In2Al2As2BiSb (space group Pmm2), 2 + 2 superlattice by PBEsol → average distance from Bi to its 4 nearest neighbors 2.767 Å